Calculated properties

## TiSi [Fm-3m]
RPBE results
formation energy: -0.41 eV/atom
experiment: TiSi (orthorhombic, Pnma): formation enthalpy -39.2 kcal/mol

## ordered Ta0.5Nb0.5P [P-6]
DFT-PBEsol results
formation energy: -0.47 eV/atom